Computed values

With the RPA on parting layers (on PBEsol's orbitals, with r2SCAN+rVV10's spacing and relaxation), we obtain for Cd(OH)Cl [P63mc] an exfoliation energy in the random phase approximation of 41.2 meV Å⁻². With the RPA on parting layers (on PBEsol's orbitals, with r2SCAN+D4's spacing and relaxation), we obtain for ErSeI [Pmmn] an exfoliation energy in the random phase approximation of 9.5 meV Å⁻².